Computed values

α-cristobalite SiO2(101) with 4.9 single silanols per nm², surface O atom (bonded to H and Si, and to Mg of the adsorbate; donating an H bond to O; 0.1 Å below the adsorbate-free surface's top heavy atom) beside intact adsorbed bis(N,N'-diisopropylacetamidinato)magnesium, coverage 0.61 per nm² by HSE06 ΔSCF on r2SCAN+rVV10 geometries (remark: its lab check passed, but had no case like this; at best metastable, as a reacted form is lower) -> O 1s core ionization energy (relative to the vacuum level of the surface with no adsorbate, calibrated using one experimental peak) 538.63 eV, oxygen 1s core-electron binding energy shift (ΔCEBE) from the same level in the substrate 0.68 eV